Computed values

We ran HSE06 on B2 F9 O6 Tm5 [C2/c, monoclinic] (remark: 4f levels left out) and found that its theoretical bandgap energy is 8.14 eV.
We ran r²SCAN on Ru3 Sc2 Zr1 [P4/mmm, tetragonal] and found that its theoretical bandgap energy is 0.00 eV.
We ran HSE06 on Cs$_{4}$CmO$_{4}$ [C2/m, monoclinic] and found that its theoretical bandgap energy is 1.88 eV.
We ran HSE06 on YMgInTe3 [Cmcm] and found that its theoretical bandgap energy is 1.63 eV.
When As1 K1 O8 V2 [C2/m, monoclinic] is calculated with r²SCAN, the theoretical bandgap energy is 2.87 eV.
When H1 Li1 N2 O6 [C2/c, monoclinic] is calculated with HSE06, the theoretical bandgap energy is 5.20 eV.
When Cu1 F5 In1 [C2/c, monoclinic] is calculated with HSE06, the theoretical bandgap energy is 4.85 eV.
We ran HSE06 on Ca1 Ni1 O9 P2 Sb1 [Pnma, orthorhombic] and found that its theoretical bandgap energy is 0.64 eV.